DFT results

Formula & Space group & Case & Functional & Remark & Result \\
\hline
Al₂SeS & - & nanosheet & PBE & doubtful & electron affinity 3.79 eV \\
SnSiGe2 & P-4m2 & +1% biaxial strain in the (001) plane & PBE & - & strain normal to the (001) plane -0.798 % \\
TaNbP₂ & P3m1, no. 156 & - & PET-MAD-S 1.6 (machine-learned potential) & without LO-TO splitting & highest zone-center phonon 445 cm-1 \\
VPtNi & Imm2 & +2% uniaxial strain along [100] & PBE & - & density of states within about 0.2 eV of the Fermi level 0.835 states/eV per atom; mean Fermi velocity 3.342 10⁵ m/s; energy relative to the unstrained cell 4.349 meV/atom; uniaxial stress, positive in tension 4.438 GPa \\
Cu₃Ge & Pm3̄m, no. 221 & - & PET-MAD-S 1.6 (machine-learned potential) & - & shear modulus (Hill average) 39.25 GPa; Young's modulus (Hill average) 106.1 GPa; elastic constant C11 155.5 GPa; elastic constant C12 101.8 GPa; elastic constant C44 50.67 GPa; Poisson's ratio (Hill average) 0.352 \\
Ba2ZrTiO6 & P4mm & +1.5% biaxial strain in the (110) plane & PBE & - & lattice constant a 4.164 Å; lattice constant c 8.368 Å; density 5.836 g/cm³; mean distance to the nearest neighbour 2.196 Å; shortest distance from Zr to its first shell of neighbours 2.062 Å; longest distance from Zr to its first shell of neighbours 2.322 Å \\
GaAlNAs & P3m1, no. 156 & -2% biaxial strain in the (0001) plane & LDA & - & calculated band gap 0.00 eV \\
HfCoNi₂Si₄ & Pm, no. 6 & +1% uniaxial strain along [100] & PBEsol & - & lattice constant a 5.304 Å; lattice constant b 3.650 Å; lattice constant c 5.440 Å; density 7.532 g/cm³; mean distance to the nearest neighbour 2.320 Å; shortest distance from Co to its first shell of neighbours 2.192 Å \\